Calculations on a neutral Ag monovacancy in AgPd₄Sr [F-43m] (24-atom supercell, elemental reference states) with SCAN (remark: doubtful: it includes the strain energy of another functional's geometry) yield a ΔEf of 0.7 eV.

With r²SCAN, we obtain for a neutral V-on-Nb antisite (site 1 of 2) in TiNb2V3N6 [P1] (36-atom cell, from the pure elements) (remark: doubtful: it includes the strain energy of another functional's geometry) a ΔEf of -0.1 eV.

With PBEsol, we obtain for a neutral Zr antisite on the Hf site in HfZr₂ [P6/mmm] (supercell of 36 atoms, under zirconium-rich conditions) a ΔEf of 0.0 eV.

Calculations on a neutral Sb monovacancy in AlO₆SbSr₂ [Fm-3m] (40-atom supercell, elemental reference states) with LAK (remark: doubtful: it includes the strain energy of another functional's geometry) yield a ΔEf of 13.3 eV.

Calculations on a neutral Mo antisite on the Zr site (site 2 of 2) in MoN₂Zr [R-3] (48-atom supercell, elemental reference states) with PBEsol yield a ΔEf of 2.0 eV.

Calculations on a neutral In antisite on the Se site in CdIn₂SeTe₃ [P1] (35-atom supercell, elemental reference states) with HSE06 (remark: doubtful: it includes the strain energy of another functional's geometry) yield a ΔEf of 2.7 eV.

Calculations on a neutral P monovacancy (site 2 of 4) in AsGaIn₂P₂ [Pm] (24-atom supercell, elemental reference states) with MS-PBEl (remark: doubtful: it includes the strain energy of another functional's geometry) yield a ΔEf of 2.5 eV.

With PBEsol, we obtain for a neutral Pt monovacancy (site 1 of 5) in ordered Ta₀.₅Nb₀.₅Pt₇ [P4/mmm] (32-atom supercell, elemental reference states) a ΔEf of 0.9 eV.

With PBEsol, we obtain for a neutral Mo monovacancy (next to 2 Ti) in Ge₂Mo₅Ti [P-4m2] (32-atom supercell, elemental reference states) a ΔEf of 2.3 eV.

With PBEsol, we obtain for a neutral Pd antisite on the Te site (4-fold site) in Pd₃Te₈ [R-3] (supercell of 33 atoms, under palladium-rich conditions) a ΔEf of 0.5 eV.

With PET-MAD-S 1.6 (machine-learned potential), we obtain for a neutral Te vacancy (site 2 of 2) in Cd7HgS6Te2 [P3m1] (48-atom cell, from the pure elements) a ΔEf of 1.7 eV.

Calculations on a neutral Zr vacancy in CdZrF6 [Fm-3m] (32-atom cell, from the pure elements) with r²SCAN yield a ΔEf of 24.8 eV.

Calculations on a neutral O monovacancy (site 7 of 7) in MgO₇Zn₆ [Cm] (28-atom supercell, elemental reference states) with PBEsol yield a ΔEf of 4.7 eV.

With PBEsol, we obtain for a neutral Ti monovacancy (next to 1 Al, 8 Ru and 5 Ti) in Al₃Ru₈Ti₅ [P2/m] (32-atom supercell, elemental reference states) a ΔEf of 5.1 eV.

Calculations on a neutral In self-interstitial in Ga₆InP₇ [P1] (28-atom supercell, elemental reference states) with PET-OMat-S (machine-learned potential) yield a ΔEf of 3.7 eV.

With PET-MAD-S 1.6 (machine-learned potential), we obtain for a neutral W monovacancy in GaNi₆W [P4/mmm] (32-atom supercell, elemental reference states) a ΔEf of 1.2 eV.

With r²SCAN, we obtain for a neutral Ru-on-Nb antisite in NbRuNiAl [I-4m2] (32-atom cell, from the pure elements) a ΔEf of 0.8 eV.

With PBEsol, we obtain for a neutral Se antisite on the Te site (site 1 of 3) in Hg₆SSe₂Te₃ [P1] (36-atom supercell, elemental reference states) a ΔEf of -0.1 eV.

Calculations on a neutral Sc monovacancy in IrRh₆Sc [Fm-3m] (32-atom supercell, elemental reference states) with r²SCAN yield a ΔEf of 4.1 eV.

With PBEsol, we obtain for a neutral Cu vacancy in CuTiGe [P63mc] (36-atom cell, from the pure elements) a ΔEf of 0.4 eV.

With SCAN, we obtain for a neutral La antisite on the Ca site (site 1 of 2) in Ca₃LaMg₄ [P4/mmm] (32-atom supercell, elemental reference states) (remark: doubtful: it includes the strain energy of another functional's geometry) a ΔEf of -0.2 eV.

Calculations on the neutral O interstitial in K₂Se₄SrTh [P2/m] (32-atom supercell, elemental reference states) with r²SCAN+D3(BJ)-ATM yield a ΔEf of -1.4 eV.

With r²SCAN, we obtain for a neutral Mo monovacancy in MoN₆Nb₂Zr₃ [P-6m2] (48-atom supercell, elemental reference states) a ΔEf of 0.7 eV.

With r²SCAN, we obtain for a neutral Co antisite on the Y site (17-fold site) in Al₉Co₂Y₃ [C2/m] (28-atom supercell, elemental reference states) a ΔEf of 3.2 eV.